| crystal | space group | functional | result |
|---|---|---|---|
| rhombohedral MgIn3Ga3 | No. 148 | DFT-r2SCAN | absolute value of the nuclear quadrupole coupling constant of indium 41.0 MHz; position of the highest-frequency peak in the indium NQR spectrum 6.28 MHz; zz component of the Ga electric-field-gradient tensor in its principal axis system -2.04 ×10²¹ V/m²; ηQ(Ga) 0.73; absolute value of the nuclear quadrupole coupling constant of gallium 8.43 MHz; position of the highest-frequency peak in the gallium NQR spectrum 4.57 MHz |
| tetragonal Zr4CuAl | No. 97 | DFT-r2SCAN | absolute value of the nuclear quadrupole coupling constant of copper 16.0 MHz; position of the highest-frequency peak in the copper NQR spectrum 7.99 MHz; zz component of the Al electric-field-gradient tensor in its principal axis system 1.30 ×10²¹ V/m²; ηQ(Al) 0.00; absolute value of the nuclear quadrupole coupling constant of aluminum 4.62 MHz; position of the highest-frequency peak in the aluminum NQR spectrum 1.39 MHz |
| tetragonal Sc2Mg | No. 139 | DFT-r2SCAN | absolute value of the nuclear quadrupole coupling constant of magnesium 2.11 MHz; position of the highest-frequency peak in the magnesium NQR spectrum 0.634 MHz |
| orthorhombic LaPdIn | No. 62 | DFT-r2SCAN | absolute value of the nuclear quadrupole coupling constant of palladium 251 MHz; position of the highest-frequency peak in the palladium NQR spectrum 75.3 MHz; zz component of the In electric-field-gradient tensor in its principal axis system -7.84 ×10²¹ V/m²; ηQ(In) 0.59; absolute value of the nuclear quadrupole coupling constant of indium 146 MHz; position of the highest-frequency peak in the indium NQR spectrum 23.7 MHz |
| MoSi2-type Ti2Zn | I4/mmm | DFT-r2SCAN | absolute value of the nuclear quadrupole coupling constant of zinc 4.00 MHz; position of the highest-frequency peak in the zinc NQR spectrum 1.20 MHz |
| orthorhombic HfTiSb | No. 62 | DFT-r2SCAN | absolute value of the nuclear quadrupole coupling constant of titanium 13.6 MHz; position of the highest-frequency peak in the titanium NQR spectrum 2.84 MHz; zz component of the Sb electric-field-gradient tensor in its principal axis system 6.60 ×10²¹ V/m²; ηQ(Sb) 0.18; absolute value of the nuclear quadrupole coupling constant of antimony 86.7 MHz; position of the highest-frequency peak in the antimony NQR spectrum 25.8 MHz |
| C16H38I2N4O2 | P-1 | r2SCAN+rVV10 | absolute value of the nuclear quadrupole coupling constant of iodine 98.5 MHz; position of the highest-frequency peak in the iodine NQR spectrum 27.6 MHz |
| MoCoNi2 | I-4m2 | DFT-r2SCAN | absolute value of the nuclear quadrupole coupling constant of cobalt 4.93 MHz; position of the highest-frequency peak in the cobalt NQR spectrum 1.06 MHz |
| monoclinic Sc2ZrSe4 | No. 12 | DFT-r2SCAN | absolute value of the nuclear quadrupole coupling constant of zirconium 39.7 MHz; position of the highest-frequency peak in the zirconium NQR spectrum 11.6 MHz |
| hexagonal ordered Cs0.5Rb0.5Se | No. 189 | r2SCAN+rVV10 | absolute value of the nuclear quadrupole coupling constant of rubidium 2.74 MHz; position of the highest-frequency peak in the rubidium NQR spectrum 1.44 MHz |
| orthorhombic ordered Zr1.5Ti0.5Zn | No. 65 | DFT-r2SCAN | absolute value of the nuclear quadrupole coupling constant of zinc 4.35 MHz; position of the highest-frequency peak in the zinc NQR spectrum 1.24 MHz |
| CuCoTiS4 | Imma | DFT-r2SCAN | absolute value of the nuclear quadrupole coupling constant of cobalt 7.37 MHz; position of the highest-frequency peak in the cobalt NQR spectrum 1.57 MHz; zz component of the Ti electric-field-gradient tensor in its principal axis system -1.48 ×10²¹ V/m²; ηQ(Ti) 0.73; absolute value of the nuclear quadrupole coupling constant of titanium 8.83 MHz; position of the highest-frequency peak in the titanium NQR spectrum 1.79 MHz |
| hexagonal Ti6CuGa2 | No. 189 | DFT-r2SCAN | absolute value of the nuclear quadrupole coupling constant of gallium 43.4 MHz; position of the highest-frequency peak in the gallium NQR spectrum 21.7 MHz |
| triclinic C9H12ClN3O3Zn | No. 2 | r2SCAN+rVV10 | absolute value of the nuclear quadrupole coupling constant of chlorine 17.9 MHz; position of the highest-frequency peak in the chlorine NQR spectrum 9.18 MHz |
| rhombohedral Sr2EuV2O8 | No. 166 | DFT-r2SCAN | absolute value of the nuclear quadrupole coupling constant of europium 557 MHz; position of the highest-frequency peak in the europium NQR spectrum 167 MHz; zz component of the V electric-field-gradient tensor in its principal axis system -0.71 ×10²¹ V/m²; ηQ(V) 0.00; absolute value of the nuclear quadrupole coupling constant of vanadium 0.890 MHz; position of the highest-frequency peak in the vanadium NQR spectrum 0.191 MHz |
| orthorhombic CrAu8In2 | No. 71 | DFT-r2SCAN | absolute value of the nuclear quadrupole coupling constant of indium 183 MHz; position of the highest-frequency peak in the indium NQR spectrum 29.4 MHz |